First-principles data

According to r2SCAN, TaBiV₂O₁₀ in No. 38 has a formation enthalpy of -2.05 eV atom⁻¹.